tetragonal Ta2NiPtSi2 (P-4m2, #115) by HSE → calculated band gap 0.00 eV
tetragonal Cs2PoCl2Br4 (I4/mmm, #139), (101)-oriented surface, 6.3 Å thick by HSE → calculated band gap 3.80 eV